With LDA (VWN), we obtain for SnCaO₂ (Pmmn, No. 59) a harmonic average of the effective mass of holes over crystal directions of 0.804 m_e. With LDA, we obtain for AlScO₃ (P2₁/m, No. 11) (remark: doubtful) a harmonic average of the effective mass of holes over crystal directions of 2.240 m_e. With r2SCAN+D3(BJ), we obtain for CCl₂F₃I (Cmce, No. 64) (-2.4% [001] uniaxial strain) a harmonic average of the effective mass of holes over crystal directions of 1.419 m_e, an energy relative to the unstrained structure of 0.268 meV atom⁻¹ and an applied uniaxial stress (σ > 0 for tension) of -0.149 GPa. With PBEsol, we obtain for Ho₂CN₂O₂ (P3̄m1, No. 164) (at 5 GPa) (remark: doubtful) a harmonic average of the effective mass of holes over crystal directions of 7.863 m_e.